Calculations on TlPbAs in P-3m1 with r²SCAN yield a heat of formation of 0.0 eV per atom.

With r2SCAN+rVV10, we obtain for PrYCl6 in P-6 a mean atomic volume of 25 A^3/atom.

Calculations on RbNa2Nb3O9 in Pmc21 with r2SCAN+rVV10 yield a mean atomic volume of 13 A^3/atom.

With r2SCAN, of the electrons alone, at long wavelengths, we obtain for lithium tetrachlorozincate (Li2ZnCl4) in I-42m a n of 1.595 and a birefringence Δn of 0.015.

Experimentally, NaMgF3 (orthorhombic perovskite, Pnma) has a density of 3.058 g/cm³ (298 K). With r²SCAN, we obtain for NaMgF3 in Pm-3m a volumetric mass density of 2.95 g/cm3, an E_compound − E_competing phases of 50 meV per atom and a cohesive energy of 4.55 eV per atom.

Calculations on Pd4Cu3In in I4/mmm with r²SCAN yield a volumetric mass density of 10.69 g/cm3, an E_compound − E_competing phases of 1 meV per atom, a cohesive energy of 4.11 eV per atom and a Fermi-level density of states of 0.25 per eV per atom.

With r2SCAN+D3, we obtain for dibarium nitride (Ba2N) in R-3m a difference between the maximum and minimum plasma frequencies of 1.87 eV.

Calculations on K2MgH2F2 in I4/mmm with r2SCAN+rVV10 yield a heat of formation of -1.9 eV per atom.

Calculations on a (110)-oriented tetragonal double perovskite barium holmium tantalate surface with r²SCAN yield a surface energy of 1.1 J m-2.

Calculations on CuScSeS in C2/m with r²SCAN yield a volumetric mass density of 4.65 g/cm3, an E_compound − E_competing phases of 1 meV per atom and a cohesive energy of 4.74 eV per atom.

Calculations on MoMn2B4 in Immm with PBE yield a ħω_p (minimum over directions) of 3.55 eV, a maximum plasma frequency over all directions of 4.55 eV, an RMS Fermi velocity vF,rms of 4.33 10⁵ m/s, a ρλ figure of merit of 13.1 10⁻¹⁶ Ω m², a ρ0λ along the optimal transport axis of 10.4 10⁻¹⁶ Ω m² and a resistivity times electron mean free path along the axis where the product is largest of 17.7 10⁻¹⁶ Ω m².

With r²SCAN, we obtain for Ba2PbZrO6 in R-3 (remark: without LO-TO splitting) a highest-frequency Γ mode without LO–TO splitting of 734 1/cm.

Calculations on Cs2LiF3 in Cmcm with r2SCAN, of the electrons alone, at long wavelengths yield a n of 1.506 and a birefringence Δn of 0.012.

In the lab, Cu2SiSe3 (Cc) shows a density of 5.237 g/cm³ (β, monoclinic, X-ray density). Calculations on Cu2SiSe3 in Cc with r2SCAN+rVV10 yield a volumetric mass density of 5.32 g/cm3, an E_compound − E_competing phases of 17 meV per atom and a cohesive energy of 3.87 eV per atom.

With r²SCAN, we obtain for SrCaPb in Pnma a heat of formation of -0.8 eV per atom.

With r²SCAN, we obtain for LaAuBi2 in P4/nmm a heat of formation of -0.7 eV per atom.

In experiments on CoAs (Pnma), the formation enthalpy is -40.6 kJ/mol (298.15 K). With r2SCAN+rVV10, we obtain for CoAs in P63/mmc a heat of formation of -0.2 eV per atom.

With DD-r2SCANH with spin-orbit coupling, we obtain for TlVO2(TeO3) in Pna21 a DD-r²SCANH direct–fundamental gap difference Eg,dir − Eg of 0.02 eV.

Calculations on β-gallium oxyhydroxide with r2SCAN, static, by perturbation theory yield a static Kurtz–Perry coefficient dKP of 0.75 pm/V and a directional maximum of static d_SHG for like polarizations of 1.09 pm/V.

Calculations on Li4RhH4 in I4/m with r2SCAN+rVV10 yield a minimum plasma frequency over polarization directions of 3.51 eV, a solar absorptivity of a planar surface of 50 %, a plasmonic quality factor −ε1/ε2 at 633 nm of 0.68, a reflectance (633 nm) of 27 %, a visible light transmittance of a film 10 nm thick of 91 % and a polarization contrast in reflectance at 633 nm of 77 points.

Calculations on PdZr2SeS3 in Pm with r²SCAN yield a smallest principal value of the conduction-band effective mass tensor of 0.35 mₑ, an electron effective mass in the heaviest direction of 1.20 mₑ, a conduction-band density of states effective mass of 0.53 mₑ, an energy separation to the next conduction band at the CBM of 0.52 eV, a minimum energy separation to the next conduction band for states near the CBM of 0.43 eV and an effective hole mass mh* along the direction of smallest mass of 0.40 mₑ.

With r²SCAN, we obtain for Mo3Re3BeSi2 in P-62m a heat of formation of -0.2 eV per atom.

With r²SCAN, we obtain for Mg2CdIn in P4/mmm a mean atomic volume of 22 A^3/atom.

Calculations on ReBe2B in P-3m1 with PBEsol yield a mean atomic volume of 9 A^3/atom.

With r²SCAN, we obtain for MgAuIn in F-43m a volumetric mass density of 8.31 g/cm3, an E_compound − E_competing phases of -38 meV per atom, a cohesive energy of 2.97 eV per atom and a Fermi-level density of states of 0.38 per eV per atom.

Calculations on CsLaHg2Cd2 in P-3m1 with r²SCAN (remark: the magnetic order is undecided) yield a largest local moment of 0.07 μB, a magnetization of 0.01 T, an absolute spin polarisation at the Fermi level of 9 % and an energetic preference for ferromagnetism over the lowest-lying alternative ordering of 2 meV per magnetic atom.

With r²SCAN, we obtain for K2BaBiH in P4/mmm a volumetric mass density of 4.35 g/cm3, an E_compound − E_competing phases of 7 meV per atom and a cohesive energy of 2.34 eV per atom.

Calculations on DyCuS2 in R-3m with r²SCAN (remark: 4f moments left out) yield a total magnetic moment per atom of 0.0 μB/atom.

With r2SCAN+rVV10, we obtain for Nd3HfSb5 in P63/mcm a maximum plasma frequency over all directions of 4.94 eV and a difference between the maximum and minimum plasma frequencies of 3.05 eV.

With r²SCAN, we obtain for BaCa(CO3)2 in P21/m a heat of formation of -2.4 eV per atom.

With r2SCAN+rVV10, we obtain for WOSCl in C2/m a heat of formation of -1.5 eV per atom.

Calculations on SrGe2S5 in Fd-3m with r²SCAN yield an electronic part of the relative permittivity at the r²SCAN level of 4.87.